## Sb$_{8}$Se$_{9}$S$_{3}$ in P$\bar{1}$, #2
r2SCAN+rVV10 results
mean Bader charge (Sb): 1.08 e
mean Bader charge (Se): -0.67 e
mean Bader charge (S): -0.86 e